Simulation summary

Formula & Space group & Case & Method & Remark & Result \\
\hline
ThTcB4 & Cmmm & - & r²SCAN & - & volume 11 Å³ per atom \\
ErMgSn & I4/mmm & - & GGA-PBE & - & bulk modulus 59 GPa \\
Mg2NbN3 & C2/c & - & r²SCAN & - & volume 12 Å³ per atom \\
Rb₂HgPdF₆ & P4/mbm & - & r²SCAN & - & largest atomic moment 1.25 μB; magnetisation 0.00 T; lead of parallel spins over the best other order -270 meV per magnetic atom \\
Mn₂MoO₅ & I4₁/amd & - & r²SCAN+U+rVV10 & - & largest atomic moment 4.20 μB; magnetisation 0.00 T; lead of parallel spins over the best other order -37.9 meV per magnetic atom \\
Tm₄BeS₇ & P6₃ & - & HSE & 4f levels left out & computed least direct gap 2.37 eV \\
KNi₂Se₃ & R3̄m & - & GGA-PBE & - & volume 24 Å³ per atom \\
Zn2BeMoN4 & Pna21 & - & r²SCAN+rVV10 & - & energy of formation -0.6 eV per atom \\
Bi2ZnO6 & P42/mnm & - & r²SCAN & - & bulk modulus 148 GPa \\
CsCu3S2 & P-3m1 & - & HSEsol & - & energy of formation -0.7 eV per atom \\
KCoO₂ & P4₁2₁2 & - & a study of an altermagnet's splitting in HSE06 (with r²SCAN's k-mesh correction) & from a coarse k-mesh & mean altermagnetic splitting in HSE06 0.027 eV \\
LiCuZnGa & F4̄3m & - & the RPA on formation and cohesion (on PBEsol's orbitals) & - & formation energy by the RPA -0.23 eV per atom; cohesive energy by the RPA 2.33 eV per atom \\
LiFe₂F₆ & P1 & - & r²SCAN+U & - & density 3.64 g/cm³; energy above competing phases 26 meV/atom \\
Sc7Pt2Te2 & Imm2 & - & r²SCAN & - & net moment 0.1 μB per atom \\
Rb₄Pb₂Ti₃O₇ & P1̄ & NSP calculation & r²SCAN+rVV10 & - & shear modulus 14.4 GPa; Young's modulus 36.6 GPa \\
LuAcWO₆ & P3̄1c & - & HSE & - & computed band gap 4.7 eV \\